First-principles data

At the r²SCAN+rVV10 level, an O atom (in ClOV; bonded to V; accepting an H bond from O) of the adsorbed product of the step O-H* + O-VOCl2* → (O)2VOCl* + HCl (earlier: VOCl3 binds at O-H and loses Cl as HCl) on SiO2 (amorphous, 4.1 surface OH per nm²) (coverage 0.69 per nm²) (remark: one small patch, and a learned potential made the glass; the surface is metastable, as it has a lower form; the product may have lower forms) shows an O-V bond distance of 1.57 Å, a H···acceptor distance of the hydrogen bond accepted from O of 2.01 Å and a height along the surface normal, measured from the adsorbate-free slab's topmost heavy atom of 0.6 Å.

According to HSE06, an interstitial Mo atom in alpha-GaN (charge +3, spin 3/2, about Cs symmetry, nucleus: Ga with 4 N at 1.91 to 2.02 Å, 2.81 Å from the atom with the most spin) (remark: the isotropic part lacks core polarization) has a principal value of A(⁶⁹Ga) closest to zero of 5.82 MHz, a middle principal value of A(⁶⁹Ga) by magnitude of 6.61 MHz and a principal value of A(⁶⁹Ga) with the greatest magnitude of 7.26 MHz.

At the DD-RSH-CAM level, P on O's site in α-NbO2 (I41/a) (on the 16f site with 3 Nb neighbours at a mean 2.04 Å) (remark: a lower state may be missing; this method missed its lab check) shows a highest stable charge q of 1 e and a minimum stable charge q_min of -1 e.

At the PBEsol on HSE06 geometries level, a complex of a substitutional S impurity at the O site and a substitutional Lu impurity at the Hf site in monoclinic HfO2 (P2_1/c) (charge 0, spin 1/2, on the O site with 3 Hf at a mean 2.08 Å, about C1 symmetry, nucleus: S with 2 O at 2.35 to 2.57 Å, 3 Hf at 2.44 to 2.76 Å and 1 Lu at 2.89 Å, part of the defect and with the most spin) (remark: this charge is never the stable one) shows a C_Q(³³S) of -27.9 MHz and an atomic spin population (Voronoi partitioning) of 0.503 electrons.

At the HSE06 ΔSCF on r²SCAN geometries level, a complex of a vacancy on the Zr sublattice and a vacancy on the O sublattice in zircon-type ZrSiO4 (charge 0, atom: O with 1 O at 1.49 Å, 1 Si at 1.71 Å and 1 Zr at 2.41 Å, 2.2 Å from the defect) (remark: such values missed their lab check) shows an O 1s XPS chemical shift relative to the defect-free host of 2.46 eV.

At the LAK on r²SCAN geometries level, an In atom (bonded to 6 O at 2.07 to 2.43 Å) in amorphous In-Ga-O with In:Ga = 2:1 (defect-free, quenched sample 4) (remark: such values missed their lab check, which had only other elements; a learned potential made the glass) shows a ¹¹⁵In quadrupolar coupling constant C_Q of 218 MHz.

At the RPBE on r²SCAN geometries level, the recoil ejection of SiBr from the surface of initially clean asymmetric-dimer Si(100)-p(2×2) with Br added to a coverage of 6.8 × 10¹⁴ atoms/cm² (kick along the outward normal to the group SiBr as a whole, which has 3 Si-Si bonds to the surface and whose Si lies 2.10 Å below the highest atom, 1.18 nm² cell at 0 K) (remark: the same calculation in r2SCAN missed its lab check on differences between elements' cohesive energies) shows a rigid separation energy of neutral SiBr from the surface (no atoms relaxed) of 5.21 eV.

According to harmonic transition-state theory on rev-vdW-DF2, the reaction Si2H6* → 2 SiH3* on Si-terminated C54-TiSi2(111) precovered with 5.9 I per nm² (1.36 nm² cell) (remark: this method missed its lab check on clean surfaces' barriers; the surface itself rearranges; the layer has a lower arrangement that the search missed; the saddle has no imaginary mode on a rigid slab; the layer rearranges into a higher form than its reference, and a lower one may exist) has a log₁₀(k_−1/s⁻¹), reverse step, per site with θ = 1 for each reacting adsorbate, T = 300 °C of -2.7.

According to ωB97M-V/SMD//B3LYP-D4, the SiF3-CH2F cluster (modelling a low-k film, as deposited or after a plasma) undergoing H3O⁺-assisted hydrolysis of its Si-C bond in water (3 further explicit waters, etchant at 1 mol/L, associative path) (remark: this method missed its lab check; probably too high, as the hydronium must stay beside the bond) has an E_el(product complex) − E_el(separated reactants) of -127.3 kJ mol⁻¹.

At the r2SCAN level, an added oxygen atom in amorphous Ru80P20 (in one cell, at the most stable site, with nearby atoms Ru 1.92, Ru 2.04, Ru 2.05, Ru 2.10 Å away) (remark: a most stable site has a host atom moved to another place, and a lower one may have been missed; a learned potential made the glass) shows an O vibrational frequency (frozen host, lowest of three modes) of 401 1/cm, a middle of the three O normal-mode frequencies in a rigid host of 473 1/cm and a highest of the three O vibrational frequencies with host atoms fixed of 609 1/cm.

According to PBEsol, Pt/Rh(111) (single adatom, B step, triangular microfacet) has an energy change for attachment to the step from the lower terrace, relative to the terrace site of -1.059 eV.

According to binary-encounter-Bethe (BEB) theory on Hartree-Fock orbitals with an ωB97M-V threshold, gaseous Bi(NMe2) (name: (dimethylamido)bismuth) (remark: this method missed its lab check; its ionization threshold is unsure; a ground state's spin is unsure) has a σ_max (total electron-impact ionization) of 12.8 Å².

According to r²SCAN+rVV10//rev-vdW-DF2, the reaction HfCp2* + H* → Hf(Cp)* + CpH* on Si-terminated HfSi(210) (axes b < c < a) (remark: this method puts whole depositions too far uphill) has a ΔE_r (each adsorbed species calculated separately) of 0.50 eV.

According to r2SCAN, a substitutional W impurity at the Ge site in rutile GeO2 (charge +1, 1 unpaired electron) has an off-center displacement of W of 0.00 Å.

At the r²SCAN ΔSCF on r²SCAN+rVV10 geometries level, an N atom (bonded to 2 C and Hf, and to Ta of the surface; N-C 1.47 Å, N-Hf 2.12 Å, N-surface Ta 2.35 Å) of intact adsorbed Hf(NMe2)4 on clean, distorted cubic TaN(100) surface (coverage 0.65 per nm²) (remark: not checked against measurements; the thin slab distorts; the surface is metastable, as it has a lower form; the slab is probably too thin, so it may be 0.4 eV off; the hole is probably overscreened in this small cell) shows a work-function-corrected N 1s BE shift (adsorbate-free surface Φ added) relative to N bonded to 2 C and Hf in gas-phase TDMAHf of 0.26 eV and a final-state (screening) part of the N 1s shift (relative to N bonded to 2 C and Hf in gaseous Hf(NMe2)4, after adding the adsorbate-free surface's work function) of -1.96 eV.

At the r²SCAN+rVV10 level, an O atom (in CHO2; bonded to C, and to Ga of the surface; accepting an H bond from O) of reacted HCOOH (split into CHO2 (on Ga) and H (on O)) on OH-terminated β-Ga2O3(010) with 5.8 terminal and 5.8 bridging hydroxyls per nm² (coverage 0.73 per nm²) (remark: other products may be lower) shows an O-C bond distance of 1.28 Å, an O–Ga bond length to the surface of 2.03 Å, a H···acceptor distance of the hydrogen bond accepted from O of 1.83 Å and a height along the surface normal, measured from the adsorbate-free slab's topmost heavy atom of -0.4 Å.

According to HSE06-D3(BJ) on r²SCAN+rVV10 geometries, a heterobilayer of HfSSe over ZrS2, stacked AbC BaC, with atomic planes S, Hf, Se from the bottom up in the upper layer (sites lettered from the bottom, anions in capitals, strained to a common lattice) (remark: not checked against measurements) has an electrostatic potential jump from the vacuum below to the vacuum above of -43.4 mV.

At the transition-state theory on r²SCAN+rVV10 level, one Ne atom in amorphous phase of Al2SiO5 (at one cell's bottleneck, in a ring of 3 Al, 3 Si and 6 O atoms, centred 1.69 Å from the nearest atom of the undisturbed glass, closest contact Ne to O 2.36 Å) (remark: not checked against measurements; a learned potential made the glass; uncertain by an order of magnitude or more; a real film may be far more permeable) shows a log₁₀[P/(mol m⁻¹ s⁻¹ Pa⁻¹)] (that cell, dilute gas, 25 °C) of -33.3, a log₁₀[P/(mol m⁻¹ s⁻¹ Pa⁻¹)] (that cell, dilute gas, 200 °C) of -26.2, a log₁₀[P/(mol m⁻¹ s⁻¹ Pa⁻¹)] (that cell, dilute gas, 400 °C) of -22.5 and a log₁₀[P/(mol m⁻¹ s⁻¹ Pa⁻¹)] (that cell, dilute gas, 900 °C) of -18.8.

According to RPBE, P diffusion along the coincidence interface of Cu(111) with Si-terminated 3C-SiC(111) (matched at 13:9 surface cells, rotated by 13.9°, SiC strained by -1.4% and -1.4%) (remark: the same calculation in r2SCAN missed its lab check; an idealized interface; may depend on the cell's width) has an activation energy in the easiest direction minus the bulk value of 0.65 eV and a ΔQ + E_seg for the direction of lowest activation energy, with ΔQ = Q_gb − Q_bulk of -0.17 eV.

At the r2SCAN level, a complex of a substitutional Y impurity at the Zr site and a substitutional F impurity at the O site in baddeleyite (ZrO2) (charge 0, on the O site with 3 Zr at 2.05 to 2.16 Å) (remark: such values missed their lab check) shows an initial-state chemical shift of the oxygen 1s binding energy for one atom 2.2 Å from the centre of the defect, referenced to the perfect lattice of -0.08 eV, an initial-state chemical shift of the O 1s binding energy with respect to the defect-free host, averaged over 2 atoms located 2.3 Å from the center of the defect of -0.25 eV, an initial-state chemical shift of the oxygen 1s binding energy for one atom 2.7 Å from the centre of the defect, referenced to the perfect lattice of -0.25 eV, an initial-state chemical shift of the oxygen 1s binding energy for one atom 2.9 Å from the centre of the defect, referenced to the perfect lattice of -0.19 eV, an initial-state chemical shift of the oxygen 1s binding energy for one atom 3.1 Å from the centre of the defect, referenced to the perfect lattice of 0.06 eV and an initial-state chemical shift of the oxygen 1s binding energy for one atom 3.3 Å from the centre of the defect, referenced to the perfect lattice of 0.07 eV.

According to PBEsol, the band of the antisymmetric C-H stretch of CH3 bonded to Al (2 modes per cell) at the reacting site after the step AlMe3 → AlMe2* + Me* on Ru(0001) with 0.25 ML of O in hcp hollows, (2×2) (1.0 nm² cell) (remark: not checked against measurements; the product may have lower forms) has an IR intensity per cell with the field normal to the surface of 0.8 km/mol.

At the r²SCAN+rVV10 level, a Cl atom (bonded to 3 Pt of the surface) of the adsorbed product of the step TiCl4 → TiCl3* + Cl* on adsorbate-free Pt(111) (coverage 0.94 per nm²) (remark: the program warned about the relaxation's electronic state; the product may have lower forms) shows a distance from Cl to the nearest surface Pt atom of 2.45 Å, a distance from Cl to the farthest surface Pt atom bonded to it of 2.48 Å and a height along the surface normal, measured from the adsorbate-free slab's topmost heavy atom of 1.8 Å.

According to RPBE//rev-vdW-DF2, the SiCl4* → SiCl3* + Cl* step on CoSi2(111) with Si termination and 3.4 EtCp per nm² preadsorbed (1.49 nm² cell) (remark: the layer has a lower arrangement that the search missed; the barrier may be too low, as DFT didn't follow the whole path; the reactant is unbound in this method, so this means little) has a transition-state energy relative to the adsorbed reactant of 2.52 eV.

According to HSE06 (partly with r²SCAN force constants) + T-matrix and Boltzmann transport, a vacancy on the O sublattice of rhombohedral ZnInGaO4 (R3m) (ordered model, (3 Ga + 1 Zn)-coordinated O site, neutral, averaged over directions) (remark: the same calculation in r2SCAN missed its lab check; the real, disordered material conducts heat much less well; a lower structure may have been missed; this charge state may not be the stable one) has a defect density required to reduce the lattice thermal conductivity by 10% at 300 K of 6.3e+19 cm⁻³.

At the B3LYP-D4/C-PCM level, the third intermediate in the aqueous cleavage of the Si-N bond of Si(NH2)F2-N(SiH3)2 (a cluster model of silicon nitride) by HF2⁻ with NH4⁺ (3 further explicit waters, etchant at 1 mol/L, its parts already together, associative path; at this point: adduct) shows a silicon–nitrogen separation along the bond to the leaving group of 1.818 Å.

According to LAK on r²SCAN geometries, an O atom (bonded to 2 In, 1 Ga and 1 Zn; 2.77 Å from the defect) at an O vacancy (charge 0; the missing O was bonded to 2 In, 1 Ga and 1 Zn; nearest metals Ga at 1.5 Å, In at 2.1 Å, In at 2.6 Å, Zn at 2.9 Å and Zn at 3.0 Å) in a-In–Ga–Zn–O with cation ratio In:Ga:Zn = 3:2:1 (remark: such values missed their lab check; a learned potential made the glass) has a ¹⁷O quadrupolar coupling constant C_Q of -3.66 MHz.

At the CCSD(T)//ωB97X-D3(BJ) level, the gas-phase dissociative ionization e⁻ + Ru(allyl)Br(CO) → RuBr(CO) + allyl⁺ + 2 e⁻ (remark: not checked against measurements; some of this molecule's thresholds have a large triples correction; a ground state's spin is unsure) shows a 0 K thermochemical threshold energy of 11.59 eV.

At the binary-encounter-Bethe (BEB) theory on G0W0 levels//ωB97X-D3(BJ) level, gaseous SiH3(Me-amd) (name: (N,N'-dimethylacetamidinato)silane) (remark: not checked against measurements) shows a total electron impact ionisation cross-section at 10 eV of 0.308 Å², a total electron impact ionisation cross-section at 12 eV of 0.971 Å², a total electron impact ionisation cross-section at 15 eV of 2.93 Å², a total electron impact ionisation cross-section at 20 eV of 7.45 Å², a total electron impact ionisation cross-section at 30 eV of 14.0 Å² and a total electron impact ionisation cross-section at 50 eV of 19.1 Å².

At the HSE06 (relaxed in HSE06) level, vacant O site in amorphous In–Sc oxide (In:Sc = 5:1) (mean over sites) (remark: a learned potential made the glass; probably too shallow; leaves out levels buried in the valence band, so may be too shallow) shows a position of the filled Kohn-Sham defect state relative to the CBM, q = 0 of -1.24 eV.

At the rev-vdW-DF2//r²SCAN+rVV10 level, the removal of one surface atom as CCl4(g) on Cl-for-H exchanged 4H-SiC(000-1) (9.2 per nm²) starting from one H on every top C (0.98 nm² cell) (remark: not checked against measurements; a rebuilt layer, which a real surface needn't reach; an upper bound; on the hexagonally stacked one of this polytype's two terraces) shows a removal energy at the easiest site found, with any ligands taken from the surface of 10.79 eV.

According to ωB97M-V//ωB97X-D3(BJ), the vapor-phase conversion of PtF6 and GeH4 into PtHF5 and GeH3F by exchange of ligands (remark: not checked against measurements; a species has a lower, rearranged form; strong spin-orbit coupling is left out) has a ΔH_r(T = 298 K) of -164.4 kJ mol⁻¹, a ΔG_rxn (100 °C, 1 bar) of -184.8 kJ mol⁻¹, a ΔG_rxn (200 °C, 1 bar) of -190.1 kJ mol⁻¹, a ΔG_rxn (300 °C, 1 bar) of -195.5 kJ mol⁻¹ and a ΔG_rxn (400 °C, 1 bar) of -200.7 kJ mol⁻¹.

At the TASK level, an As dangling bond (backed by two Ga) with Se in place of the As near the interface of Al2O3 on As-terminated GaAs(001) (0.7 Å into the GaAs from interface 1, the upper As-terminated (001) face of GaAs against Al2O3) (remark: one site in one model; one charge is only metastable; the carrier is trapped on other atoms nearby; the same calculation in HSE06 missed its lab check) shows an ε(+2/+1) − E_VBM, GaAs of -0.55 eV and an ε(+1/0) − E_VBM, GaAs of -0.33 eV.